First-principles data

amorphous Ga-Zn oxide (Ga:Zn = 5:1), Ga atom (bonded to 5 O; to 4 O without the defect; 3.57 Å from the defect) at interstitial H (charge -1; as a hydroxyl; nearest metals Ga at 2.2 Å, Zn at 2.5 Å, Ga at 2.5 Å, Ga at 2.7 Å and Ga at 3.1 Å) | r²SCAN (remark: such values missed their lab check; a learned potential made the glass; metals trap two of the electrons; includes a lasting rearrangement of the glass) | gallium-71 quadrupolar coupling C_Q: -9.4 MHz | electric-field-gradient (EFG) asymmetry η: 0.61
amorphous In-Ga mixed oxide with a molar In-to-Ga ratio of 1:2, Ga atom (bonded to 4 O; 2.62 Å from the defect) at interstitial H (charge -1; as H on metal; nearest metals In at 1.8 Å, Ga at 1.9 Å, Ga at 2.6 Å, In at 2.7 Å and Ga at 3.2 Å) | LAK on r2SCAN geometries (remark: such values missed their lab check; a learned potential made the glass; usually not the lowest form at this charge) | gallium-71 quadrupolar coupling C_Q: 21.7 MHz
a-InGaZnO (In:Ga:Zn = 1:4:1), Ga atom (bonded to 5 O; to 4 O without the defect; 3.90 Å from the defect) at an O vacancy holding two H (charge +2; as one H on metal and a hydroxyl; the missing O was bonded to 1 In, 1 Ga and 1 Zn; nearest metals Ga at 2.0 Å, In at 2.2 Å, Zn at 2.2 Å, Ga at 3.2 Å and Ga at 3.8 Å) | HSE06 on r2SCAN geometries (remark: such values missed their lab check; a learned potential made the glass) | gallium-71 quadrupolar coupling C_Q: -27.1 MHz
amorphous-phase Ga2O3, Ga atom (bonded to 4 O; 3.32 Å from the defect) at an O vacancy with one H 2.3 Å away (charge -1; as H on metal; the missing O was bonded to 3 Ga; the metals nearest to the vacant site are Ga at 1.0 Å, Ga at 1.7 Å, Ga at 3.0 Å, Ga at 3.5 Å and Ga at 3.6 Å) | r²SCAN (remark: such values missed their lab check; a learned potential made the glass; metals trap two of the electrons; includes a lasting rearrangement of the glass) | gallium-71 quadrupolar coupling C_Q: 11.3 MHz | electric-field-gradient (EFG) asymmetry η: 0.70
amorphous In-Ga mixed oxide with a molar In-to-Ga ratio of 1:5, Ga atom (bonded to 4 O; 2.68 Å from the defect) at an O vacancy holding one H (charge -1; as H on metal; the missing O was bonded to 1 In and 2 Ga; nearest metals Ga at 1.4 Å, Ga at 1.6 Å, In at 2.4 Å, Ga at 2.9 Å and Ga at 3.4 Å) | r²SCAN (remark: such values missed their lab check; a learned potential made the glass; metals trap two of the electrons, and in HSE06 such forms are almost never as stable as charge +1) | gallium-71 quadrupolar coupling C_Q: 22.5 MHz | electric-field-gradient (EFG) asymmetry η: 0.85
amorphous Ga-Zn mixed oxide with a molar Ga-to-Zn ratio of 2:1, Ga atom (bonded to 4 O; 2.64 Å from the defect) at interstitial H (charge +1; as a hydroxyl; nearest metals Ga at 2.4 Å, Ga at 2.4 Å, Ga at 2.6 Å, Ga at 2.9 Å and Ga at 2.9 Å) | HSE06 on r2SCAN geometries (remark: such values missed their lab check; a learned potential made the glass; includes a lasting rearrangement of the glass) | gallium-71 quadrupolar coupling C_Q: 13.7 MHz